BaZn₂AlSn intermetallic (I4mm) by DFT (PBEsol) -> resistivity at 300 K 25 μΩ cm
Ti2ZnSn (P4/mmm), on the lattice of Ti2ZnAl by DFT (PBEsol) -> resistivity at 300 K 25 μΩ cm
RuRh₂Pt intermetallic (P4/mmm) by DFT (PBEsol) -> resistivity at 300 K 8 μΩ cm
TaCu₅ intermetallic (P6̄2m) by DFT (r2SCAN) -> resistivity at 300 K 13 μΩ cm
PtAg intermetallic (P6̄m2) by DFT (PBEsol) -> resistivity at 300 K 4 μΩ cm
niobium tantalum tungsten silicide NbTaW₂Si₂ (Fmm2) by DFT (r2SCAN) -> resistivity at 300 K 51 μΩ cm
cobalt ditelluride (P3̄m1) by DFT (r2SCAN) -> resistivity at 300 K 26 μΩ cm
RuSi (Pnma) by DFT (PBEsol) -> resistivity at 300 K 36 μΩ cm
MgYAgCu intermetallic (F4̄3m) by DFT (PBEsol) (remark: doubtful: two programs disagree under PBEsol) -> resistivity at 300 K 26 μΩ cm
ScNiGa5 (P4/mmm) by DFT (r2SCAN) -> resistivity at 300 K 14 μΩ cm
ZrVCSi (P3̄m1), at the lattice parameters of TiVCSi by DFT (PBEsol) -> resistivity at 300 K 18 μΩ cm
titanium zinc germanide Ti₂ZnGe (I4/mmm) by DFT (PBEsol) -> resistivity at 300 K 22 μΩ cm
tantalum vanadium carbide TaVC (Cm) by DFT (r2SCAN) -> resistivity at 300 K 41 μΩ cm
Ga₂InN₂As (P3m1) by DFT (PBEsol) -> resistivity at 300 K 40 μΩ cm
Y₃MoRu₄ intermetallic (P4/mmm) by DFT (r2SCAN) -> resistivity at 300 K 24 μΩ cm
TiCo2ZnGe2 (P-3m1) by DFT (r2SCAN) -> resistivity at 300 K 34 μΩ cm